Compound & Case & Functional & Remark & Electron ionization (EI) cross-section peak energy [eV] \\
\hline
gaseous InH2(NH3) & name: amminedihydridoindium & binary-encounter-Bethe (BEB) theory on G0W0 levels//ωB97X-D3(BJ) & not checked against measurements & 67 \\
gaseous S(OH)(OiPr) & name: hydroxo(isopropoxo)sulfur & binary-encounter-Bethe (BEB) theory on G0W0 levels//ωB97X-D3(BJ) & not checked against measurements & 78 \\
gaseous ClNO2 & name: nitryl chloride & binary-encounter-Bethe (BEB) theory on G0W0 levels//ωB97X-D3(BJ) & not checked against measurements & 90 \\
gaseous ZnMe(OCH2CF3) & name: methyl(2,2,2-trifluoroethoxo)zinc & binary-encounter-Bethe (BEB) theory on G0W0 levels//ωB97X-D3(BJ) & not checked against measurements & 102 \\
gaseous Zn(NEt2)2 & name: bis(diethylamido)zinc & binary-encounter-Bethe (BEB) theory on G0W0 levels//ωB97X-D3(BJ) & not checked against measurements & 76 \\
gaseous Te(NH2)(NHtBu) & name: amido(tert-butylamido)tellurium & binary-encounter-Bethe (BEB) theory on Hartree-Fock orbitals with an ωB97M-V threshold & not checked against measurements & 71 \\
gaseous GaCl2(OSiMe3) & name: dichloro(trimethylsiloxo)gallium & binary-encounter-Bethe (BEB) theory on G0W0 levels//ωB97X-D3(BJ) & not checked against measurements & 74 \\
gaseous Sn(NH2)2 & name: diamidotin & binary-encounter-Bethe (BEB) theory on G0W0 levels//ωB97X-D3(BJ) & not checked against measurements & 64 \\
gaseous GeMe3(NC4H8) & name: trimethyl(pyrrolidino)germane & binary-encounter-Bethe (BEB) theory on G0W0 levels//ωB97X-D3(BJ) & not checked against measurements & 70 \\
gaseous As(OMe)2 & name: dimethoxoarsenic & binary-encounter-Bethe (BEB) theory on G0W0 levels//ωB97X-D3(BJ) & not checked against measurements & 77 \\
gaseous Sn(OH)(dmap) & name: (1-dimethylamino-2-propoxo)(hydroxo)tin & binary-encounter-Bethe (BEB) theory on G0W0 levels//ωB97X-D3(BJ) & not checked against measurements & 74 \\
gaseous Sn(O)Me2 & name: dimethyloxotin & binary-encounter-Bethe (BEB) theory on G0W0 levels//ωB97X-D3(BJ) & not checked against measurements & 70 \\